We ran PBEsol on r²SCAN geometries on vacancy-mediated Rh diffusion in TiC [Fm-3m, No. 225] (C sublattice, paired with V_C, rich limits at the elemental references or the onset of spontaneous vacancy formation, other compounds not considered) (remark: the same calculation in r2SCAN missed its lab check; diffusion in real samples may be far faster) and found that its diffusion activation energy at the equilibrium vacancy concentration under Ti-rich conditions is 2.03 eV and its diffusion activation energy at the equilibrium vacancy concentration under C-rich conditions is 2.70 eV. We ran LC-ωPBE-D3(BJ)/SMD//B3LYP-D4 on the aqueous reaction C2H8O2Si2 (SMILES C[Si]1(C)O[SiH2]O1) + H3PO4 → Si(CH3)2(OSiH2OH)(OP(O)(OH)2) (purely implicit solvation in pure water, undissociated molecules at 1 M) (remark: checked against only a few measurements) and found that its Gibbs free energy change for the reaction at 25 °C is -89.0 kJ/mol. When the protonolysis reaction In(OH)2Cl(g) + H2O(g) → In(OH)3(g) + HCl(g) is calculated with CCSD(T)//ωB97X-D3(BJ), the molar reaction enthalpy Δ_rH at T = 298 K is 80.6 kJ/mol. We ran optB88-vdW on rev-vdW-DF2 geometries on an ordered monolayer of the phosphonic acid C10H6F17O3P (R-PO(OH)2 → RPO3H* + H*, R = 1H,1H,2H,2H-perfluorodecyl, H* on a surface anion) on bare α-Al2O3(1-102) (2.05 molecules per nm², 1 per cell) (remark: not checked against measurements) and found that its per-molecule reaction energy ΔE_r (from the uncoated surface and gaseous reactant, ΔE_r < 0 favorable) is -5.17 eV. When one impact of a neutral 50 eV Ar atom on chlorinated monoclinic HfO2(-111) bearing 2.3 terminal Cl/nm² and 6.9 μ-Cl/nm² (normally incident, offset 0.1 Å from the centre of the widest interatomic gap at the top, straight-line path 0.14 Å from the O 0.6 Å below the top and 1.89 Å from the Hf 0.1 Å below the top, T_s = 0 K, at maximum projectile force) is calculated with r²SCAN (remark: not checked against measurements; one trajectory, not a mean), the potential energy relative to the slab at rest and the projectile at infinity is 20.10 eV. We ran r²SCAN ΔSCF on HSE06 geometries on an O atom (bonded to 3 In at 2.08 to 2.19 Å; 3.0 Å from the defect's centre; 3.1 Å into the amorphous In2O3 from the interface) at an In vacancy with added 3 H (charge +2; 3.5 Å into the amorphous In2O3 from the interface) in a stack of amorphous HfO2 on amorphous In2O3 (remark: atoms' shifts narrowly missed their lab check; one small model of the interface; includes a wider rearrangement of the stack) and found that its O 1s core-level shift (CLS) referenced to the same atom in the defect-free cell is 0.17 eV. When the band of the Hf-Cl stretch of Cl bonded to Hf (one mode per cell) at the reacting site after the step Hf-O-H* + HfCl4 → Hf-O-HfCl3* + HCl (earlier: HfCl4 binds at O-H and loses Cl as HCl, then H2O replaces the grafted group's Cl with OH, releasing HCl (three times)) on SiO2(101) (α-cristobalite, 4.9 single silanols/nm²) (simulation cell of 1.6 nm²) is calculated with GGA-PBEsol (remark: not checked against measurements; the product may have lower forms; less sure, as it couples to atoms that were held), the absolute IR intensity A per cell (E-field perpendicular to the surface) is 0.5 km/mol. We ran r²SCAN on a Tc substitutional on Ga in hexagonal GaN (q = 0) and found that its Bader charge of one Ga atom 5.0 Å from the defect center is 1.61 e.